Formula  Case  Theory  Remark  Result
Si diffusion along the Σ5 (210)[001] symmetric tilt grain boundary in fcc Rh  -  r²SCAN  this method missed its lab check  ΔE_seg (reference: most stable solute site in bulk Rh, negative = segregation favored) -0.91 eV
θ-Al2O3  F_O–F_O center, charge -1, spin 1/2, on the O site with 3 Al at a mean 1.83 Å and the O site with 3 Al at a mean 1.79 Å, about C1 symmetry, nucleus: Al with 2 O at 1.83 to 1.87 Å, 1 F at 1.98 Å and 1 Al at 2.46 Å, with the most spin  HSE  the isotropic part lacks core polarization  smallest-magnitude principal component of A(²⁷Al) -1.45 MHz; intermediate-magnitude principal component of A(²⁷Al) -2.03 MHz; largest-magnitude principal component of A(²⁷Al) 96.0 MHz
non-crystalline InGaZnO4 with OH, in reconstructed form  recoil ejection of OH from the surface, kick along the outward normal to the group OH as a whole, which has 2 O-Zn bonds to the surface and whose O lies 0.61 Å below the highest atom, 1.16 nm² cell at 0 K  r²SCAN  a learned potential made the glass  mean d_O-Zn to the surface prior to the kick 1.96 Å; O-H interatomic distance within the group, before the kick 0.96 Å; total QTAIM charge of the group prior to recoil -0.65 e; Bader charge on the kicked O atom before the kick -1.29 e; avg. Bader charge (bonded Zn neighbors, pre-kick) 1.31 e
amorphous Ga-Zn oxide (Ga:Zn = 5:1)  O atom (bonded to 3 Ga; 3.42 Å from the defect) at an O vacancy (charge +2; the missing O was bonded to 3 Ga; nearest metals Ga at 2.0 Å, Ga at 2.2 Å, Ga at 2.2 Å, Ga at 3.1 Å and Ga at 3.6 Å)  LAK on r²SCAN geometries  such values missed their lab check; a learned potential made the glass  electric quadrupole coupling constant C_Q of the O-17 nucleus 4.47 MHz